Computed values

crystal, space group, functional, result
tetragonal Ni15In4Sn, P4/mmm, MACE-MPA-0 (machine-learned potential), elastic constant C44 96.91 GPa; Poisson's ratio (Hill average) 0.300
rhombohedral Hf2Ti2C3N, R-3m, MACE-MPA-0 (machine-learned potential), elastic constant C44 185.4 GPa; Poisson's ratio (Hill average) 0.218; longitudinal speed of sound in a polycrystal 7.439 km/s; transverse speed of sound in a polycrystal 4.465 km/s; elastic Debye temperature 654.9 K
tetragonal Cd3Se2Te, I-4m2, r2SCAN, elastic constant C44 20.90 GPa; Poisson's ratio (Hill average) 0.361; longitudinal speed of sound in a polycrystal 3.478 km/s; transverse speed of sound in a polycrystal 1.624 km/s; elastic Debye temperature 173.4 K
VMoF6, R-3, PBEsol, elastic constant C44 47.70 GPa; largest spin moment on one atom 1.852 μB; Poisson's ratio (Hill average) 0.124; longitudinal speed of sound in a polycrystal 3.901 km/s; transverse speed of sound in a polycrystal 2.556 km/s; elastic Debye temperature 351.7 K
trigonal Pb2Sn4S3Se3, P-3m1, MACE-MPA-0 (machine-learned potential), elastic constant C44 33.13 GPa; Poisson's ratio (Hill average) 0.316; longitudinal speed of sound in a polycrystal 3.503 km/s; transverse speed of sound in a polycrystal 1.818 km/s; elastic Debye temperature 201.5 K
hexagonal SrAg4Zn, P-6m2, MACE-MPA-0 (machine-learned potential), elastic constant C44 20.13 GPa; Poisson's ratio (Hill average) 0.326; longitudinal speed of sound in a polycrystal 3.305 km/s; transverse speed of sound in a polycrystal 1.678 km/s; elastic Debye temperature 199.6 K
cubic Mn3Fe8Si5, Pm-3m, PBEsol, elastic constant C44 183.2 GPa; largest spin moment on one atom 2.469 μB; Poisson's ratio (Hill average) 0.301
trigonal Pt2AgSe3, P-3m1, PET-OMat-S+D3(BJ) (machine-learned potential), elastic constant C44 26.15 GPa; Poisson's ratio (Hill average) 0.347; longitudinal speed of sound in a polycrystal 3.266 km/s; transverse speed of sound in a polycrystal 1.580 km/s; elastic Debye temperature 195.0 K
rhombohedral Sc2VAlO6, R3, SevenNet-0 (machine-learned potential), elastic constant C44 50.10 GPa; Poisson's ratio (Hill average) 0.351
tetragonal Ni4Cu3Zn, I4/mmm, PBEsol, elastic constant C44 142.8 GPa; Poisson's ratio (Hill average) 0.360; longitudinal speed of sound in a polycrystal 5.400 km/s; transverse speed of sound in a polycrystal 2.523 km/s; elastic Debye temperature 380.8 K
In2GeTe, I-42d, PET-OMat-S+D3(BJ) (machine-learned potential), elastic constant C44 25.43 GPa; Poisson's ratio (Hill average) 0.303; longitudinal speed of sound in a polycrystal 3.464 km/s; transverse speed of sound in a polycrystal 1.841 km/s; elastic Debye temperature 191.2 K
Pd5Ni2, I4/mmm, SevenNet-0 (machine-learned potential), elastic constant C44 93.96 GPa; Poisson's ratio (Hill average) 0.370; longitudinal speed of sound in a polycrystal 4.751 km/s; transverse speed of sound in a polycrystal 2.157 km/s; elastic Debye temperature 299.3 K
tetragonal Au8Cu, I4/mmm, MACE-MPA-0 (machine-learned potential), elastic constant C44 31.29 GPa; Poisson's ratio (Hill average) 0.424; longitudinal speed of sound in a polycrystal 3.072 km/s; transverse speed of sound in a polycrystal 1.113 km/s; elastic Debye temperature 145.0 K
trigonal Li2PdBr6, P-31m, SevenNet-l3i5+D3(BJ) (machine-learned potential), elastic constant C44 3.48 GPa; Poisson's ratio (Hill average) 0.341
Ru2RhCo3, P3m1, MACE-MPA-0 (machine-learned potential), elastic constant C44 95.71 GPa; Poisson's ratio (Hill average) 0.280; longitudinal speed of sound in a polycrystal 6.233 km/s; transverse speed of sound in a polycrystal 3.448 km/s; elastic Debye temperature 489.8 K
MgBePb2P4, I-4, PBEsol, elastic constant C44 39.84 GPa; Poisson's ratio (Hill average) 0.289; longitudinal speed of sound in a polycrystal 4.442 km/s; transverse speed of sound in a polycrystal 2.420 km/s; elastic Debye temperature 281.9 K
tetragonal Co3PdNi3, I4mm, EAM (force field), elastic constant C44 99.68 GPa; Poisson's ratio (Hill average) 0.333; longitudinal speed of sound in a polycrystal 5.225 km/s; transverse speed of sound in a polycrystal 2.615 km/s; elastic Debye temperature 385.2 K
hexagonal CsPo, P63/mmc, PBEsol, elastic constant C44 6.03 GPa; Poisson's ratio (Hill average) 0.292; longitudinal speed of sound in a polycrystal 2.178 km/s; transverse speed of sound in a polycrystal 1.181 km/s; elastic Debye temperature 104.7 K
tetragonal YSc2Ni3, P4/mmm, PET-OMat-S (machine-learned potential), elastic constant C44 34.38 GPa; Poisson's ratio (Hill average) 0.333; longitudinal speed of sound in a polycrystal 4.999 km/s; transverse speed of sound in a polycrystal 2.503 km/s; elastic Debye temperature 325.4 K
tetragonal Ca3Mg2Ag, P4/mmm, PET-OMat-S (machine-learned potential), elastic constant C44 21.52 GPa; Poisson's ratio (Hill average) 0.298; longitudinal speed of sound in a polycrystal 4.051 km/s; transverse speed of sound in a polycrystal 2.174 km/s; elastic Debye temperature 234.4 K
tetragonal Pd7AlGe2, I4/mmm, PET-MAD-S 1.6 (machine-learned potential), elastic constant C44 67.25 GPa; Poisson's ratio (Hill average) 0.327; longitudinal speed of sound in a polycrystal 4.860 km/s; transverse speed of sound in a polycrystal 2.462 km/s; elastic Debye temperature 329.2 K
tetragonal Ti4MoIr3, I4/mmm, PET-OMAD-S (machine-learned potential), elastic constant C44 96.52 GPa; Poisson's ratio (Hill average) 0.327; longitudinal speed of sound in a polycrystal 5.152 km/s; transverse speed of sound in a polycrystal 2.610 km/s; elastic Debye temperature 356.0 K
Zr4CoAg, P4/mmm, EAM (force field), elastic constant C44 63.38 GPa; Poisson's ratio (Hill average) 0.369; longitudinal speed of sound in a polycrystal 4.484 km/s; transverse speed of sound in a polycrystal 2.044 km/s; elastic Debye temperature 253.3 K
SrLaCu2Sb2, P-3m1, MACE-MPA-0 (machine-learned potential), elastic constant C44 32.81 GPa; Poisson's ratio (Hill average) 0.244; longitudinal speed of sound in a polycrystal 3.824 km/s; transverse speed of sound in a polycrystal 2.227 km/s; elastic Debye temperature 249.5 K
YPd5Sn, P4/mmm, PET-OMAD-S (machine-learned potential), elastic constant C44 63.44 GPa; Poisson's ratio (Hill average) 0.341
rhombohedral SnSi3C, R3m, PET-OMat-S (machine-learned potential), elastic constant C44 38.26 GPa; Poisson's ratio (Hill average) 0.284; Vickers hardness (empirical estimate) 6.356 GPa; longitudinal speed of sound in a polycrystal 6.053 km/s; transverse speed of sound in a polycrystal 3.323 km/s; elastic Debye temperature 415.3 K
tetragonal Sc2ZnAl2, P4/mbm, PET-OMat-S (machine-learned potential), elastic constant C44 71.95 GPa; Poisson's ratio (Hill average) 0.231; longitudinal speed of sound in a polycrystal 6.318 km/s; transverse speed of sound in a polycrystal 3.735 km/s; elastic Debye temperature 459.0 K
MoRh3Al2, P4/mmm, MACE-MPA-0 (machine-learned potential), elastic constant C44 134.8 GPa; Poisson's ratio (Hill average) 0.277; longitudinal speed of sound in a polycrystal 6.525 km/s; transverse speed of sound in a polycrystal 3.625 km/s; elastic Debye temperature 500.0 K
Ti5TaCo4, P4/mmm, MACE-MPA-0 (machine-learned potential), elastic constant C44 57.48 GPa; Poisson's ratio (Hill average) 0.387; longitudinal speed of sound in a polycrystal 5.247 km/s; transverse speed of sound in a polycrystal 2.253 km/s; elastic Debye temperature 314.0 K
tetragonal ScPt2Zn, I-4m2, SevenNet-0 (machine-learned potential), elastic constant C44 26.67 GPa; Poisson's ratio (Hill average) 0.426; longitudinal speed of sound in a polycrystal 3.893 km/s; transverse speed of sound in a polycrystal 1.398 km/s; elastic Debye temperature 187.4 K
CaYS2, C2/m, PET-OMat-S (machine-learned potential), elastic constant C44 60.44 GPa; Poisson's ratio (Hill average) 0.236; longitudinal speed of sound in a polycrystal 6.020 km/s; transverse speed of sound in a polycrystal 3.537 km/s; elastic Debye temperature 416.7 K
tetragonal Cs2MgCdSb2, P-4m2, r2SCAN, elastic constant C44 7.19 GPa; Poisson's ratio (Hill average) 0.252; longitudinal speed of sound in a polycrystal 2.668 km/s; transverse speed of sound in a polycrystal 1.536 km/s; elastic Debye temperature 152.7 K